{"formula": "HgBe4Se5", "sg": "P2_1, no. 4", "xc": "r2SCAN+rVV10", "mass per unit volume [g/cm³]": 5.54, "formation energy with respect to competing phases [meV per atom]": 35, "energy of cohesion [eV atom⁻¹]": 3.75}